Computed values

## AgZnF3 [No. 148], neutral F vacancy, fluorine chemical potential at its upper limit
r2SCAN results
formation energy without structural relaxation: 4.88 eV

## ZrCo3B2 [No. 166], neutral Zr vacancy, 3a site (0, 0, 0), Zr-rich conditions
r2SCAN results
formation energy without structural relaxation: 4.72 eV
change in net magnetisation: 0.0 Bohr magnetons

## ditungsten boride (W2B) [No. 140], neutral W vacancy, tungsten chemical potential at its upper limit
r2SCAN results
formation energy without structural relaxation: 2.80 eV
change in net magnetisation: 0.0 Bohr magnetons

## PrCuSi [P63/mmc], neutral Cu vacancy, Cu-rich
r2SCAN results
formation energy without structural relaxation: 1.36 eV
change in total magnetization ΔM (4f moments not counted): 0.0 Bohr magnetons

## hafnium disulfide (HfS2) [No. 194], neutral S vacancy, sulfur chemical potential at its upper limit
r2SCAN+rVV10 results
remark: Another defect let the crystal relax to a form that is 11 meV per atom lower, so the crystal is unstable at 0 K, and these numbers are for the undistorted form
formation energy without structural relaxation: 4.59 eV
change in net magnetisation: 0.0 Bohr magnetons

## SrGa2S4 [Cccm], neutral S vacancy, site 8l at 0.23 0.91 0, S-rich
r2SCAN results
formation energy without structural relaxation: 3.64 eV
change in net magnetisation: 0.0 Bohr magnetons

## Sc2GeO5 [No. 15], neutral O vacancy, at (0.03, 0.31, 0.55), Wyckoff 8f, μ_O at the O-rich limit
r2SCAN results
formation energy without structural relaxation: 5.07 eV
change in net magnetisation: 0.0 Bohr magnetons

## 3R-MoTe2 [R3m], neutral Mo vacancy, Mo-rich
r2SCAN+rVV10 results
formation energy without structural relaxation: 4.15 eV
change in net magnetisation: 0.0 Bohr magnetons

## CaFe2O4-type strontium scandate, neutral Sr vacancy, strontium chemical potential at its upper limit
r2SCAN results
formation energy without structural relaxation: 9.98 eV
change in net magnetisation: 0.0 Bohr magnetons

## Hf2CuGe [No. 11], neutral Cu vacancy, copper chemical potential at its upper limit
r2SCAN results
formation energy without structural relaxation: 1.63 eV
change in net magnetisation: 0.0 Bohr magnetons

## Sr6ZrO8 [No. 225], neutral Sr vacancy, strontium chemical potential at its upper limit
r2SCAN results
formation energy without structural relaxation: 9.39 eV
change in net magnetisation: 1.9 Bohr magnetons

## AuSnTe [No. 198], neutral Sn vacancy, tin chemical potential at its upper limit
r2SCAN+rVV10 results
formation energy without structural relaxation: 1.71 eV

## hexagonal FeGe [P6/mmm], neutral Fe vacancy, Fe-rich
r2SCAN results
formation energy without structural relaxation: 0.98 eV
change in net magnetisation: 2.6 Bohr magnetons

## LaPd2Si2 [I4/mmm], neutral Si vacancy, Si-rich
r2SCAN results
formation energy without structural relaxation: 2.40 eV
change in net magnetisation: 0.0 Bohr magnetons

## RbCu4Se3 [No. 123], neutral Cu vacancy, copper chemical potential at its upper limit
r2SCAN results
formation energy without structural relaxation: 0.34 eV
change in net magnetisation: 0.0 Bohr magnetons

## perovskite YGaO3 [No. 62], neutral O vacancy, 4c position, (x, y, z) = (0.47, 0.25, 0.61), oxygen-rich environment
r2SCAN results
formation energy without structural relaxation: 6.03 eV
change in net magnetisation: 0.0 Bohr magnetons